Computed values

* Ag<sub>4</sub>Al<sub>3</sub> [Immm], +2% biaxial strain in the (001) plane: HSE06 atomic volume 17 Å³/atom